Calculated properties

Task: estimate the r2SCAN result for C3 La2 N6 [C2/m] (300 K).
Answer: median speed (heat carriers along the best direction) 2.5 km/s and median lifetime (heat carriers along the best direction) 8.7 ps